| crystal | space group | case | theory | result |
|---|---|---|---|---|
| In4GaTe3Se2 | Cm | - | mBEEF | DOS within ~0.4 eV of E<sub>F</sub> 0.406 states/eV per atom |
| Mn<sub>2</sub>Co<sub>21</sub>B<sub>6</sub> | Fm-3m, No. 225 | - | SOGGA11 | DOS within ~0.4 eV of E<sub>F</sub> 1.373 states/eV per atom; spin polarization P close to the Fermi level -19.31 %; largest local magnetic moment (spin contribution) 2.473 μ_B |
| Mo<sub>2</sub>V<sub>2</sub>STe<sub>7</sub> | P3m1, No. 156 | Ta<sub>V</sub> (6-fold site), 1 out of 6 | BEEF-vdW | DOS within ~0.4 eV of E<sub>F</sub> 0.432 states/eV per atom; spin polarization P close to the Fermi level 11.60 %; net spin magnetisation per cell 5.98 μ_B; largest local magnetic moment (spin contribution) 1.243 μ_B |
| D019 Ti<sub>3</sub>Sn | - | Pb<sub>Sn</sub>, Pb doping level: 16.7% | r2SCAN+rVV10 | DOS within ~0.4 eV of E<sub>F</sub> 1.109 states/eV per atom |
| La2CuAl3 | P63/mmc | neutral Al interstitial, 36-atom cell | SG4 | DOS within ~0.4 eV of E<sub>F</sub> 0.545 states/eV per atom |
| Nb<sub>2</sub>Ti<sub>3</sub>C<sub>5</sub> | R-3m, No. 166 | Ge<sub>C</sub> (site 2 of 3), 1 out of 20 | r2SCAN | DOS within ~0.4 eV of E<sub>F</sub> 0.301 states/eV per atom |
| Y<sub>6</sub>RuIn<sub>2</sub> | P31m, No. 157 | Gd<sub>Y</sub> (14-fold site), 1 out of 18 | HSE06 | DOS within ~0.4 eV of E<sub>F</sub> 0.845 states/eV per atom; spin polarization P close to the Fermi level 2.79 %; net spin magnetisation per cell 8.84 μ_B; largest local magnetic moment (spin contribution) 7.313 μ_B |
| orthorhombic MoTiV2O8 | Immm | P incorporated on the O sublattice (P_O) (next to 1 Mo, 1 Ti and 1 V), 1 out of 24 | PBEsol | DOS within ~0.4 eV of E<sub>F</sub> 0.458 states/eV per atom; spin polarization P close to the Fermi level 46.40 %; net spin magnetisation per cell 8.79 μ_B; largest local magnetic moment (spin contribution) 1.260 μ_B |
| Ti7RhAl4C4 | P-3m1 | middle pair | HSE06 | DOS within ~0.4 eV of E<sub>F</sub> 0.331 states/eV per atom |
| Ag4Ni5 | C2/m | - | PBEsol | DOS within ~0.4 eV of E<sub>F</sub> 1.212 states/eV per atom; spin polarization P close to the Fermi level -44.05 %; largest local magnetic moment (spin contribution) 0.495 μ_B |
| Zn<sub>4</sub>Al<sub>3</sub> | P6<sub>3</sub>/m, No. 176 | V<sub>Zn</sub> (q = 0) (next to 3 Al and 9 Zn), 28-atom supercell | PBEsol | DOS within ~0.4 eV of E<sub>F</sub> 0.349 states/eV per atom |
| Ba<sub>2</sub>RhPdGa | P4/nmm, No. 129 | - | HSEsol | DOS within ~0.4 eV of E<sub>F</sub> 0.359 states/eV per atom |
| Ca6Mg5Al | C2/m | Mn substituting for Mg (site 1 of 3), 1 in 10 | rev-vdW-DF2 | DOS within ~0.4 eV of E<sub>F</sub> 0.826 states/eV per atom; spin polarization P close to the Fermi level -8.48 %; net spin magnetisation per cell 4.034 μ_B; largest local magnetic moment (spin contribution) 3.930 μ_B |
| Y<sub>4</sub>Hf<sub>2</sub>As<sub>5</sub>P | Cm, No. 8 | - | r2SCAN | DOS within ~0.4 eV of E<sub>F</sub> 0.262 states/eV per atom; enthalpy of mixing ΔH<sub>mix</sub> from the P-3m1 end members Y<sub>2</sub>HfP<sub>3</sub> and Y<sub>2</sub>HfAs<sub>3</sub> -0.282 meV per atom |
| Fe<sub>6</sub>NiGaN<sub>2</sub> | Fm-3m, No. 225 | V<sub>Ni</sub> (q = 0), 40-atom supercell | r2SCAN | DOS within ~0.4 eV of E<sub>F</sub> 0.731 states/eV per atom; spin polarization P close to the Fermi level -69.02 %; net spin magnetisation per cell 61.53 μ_B; largest local magnetic moment (spin contribution) 2.516 μ_B |
| Fe<sub>3</sub>Sn | P6<sub>3</sub>/mmc, No. 194 | Si<sub>Sn</sub>, 1 out of 6 | HSE06 | DOS within ~0.4 eV of E<sub>F</sub> 0.293 states/eV per atom; spin polarization P close to the Fermi level -22.39 % |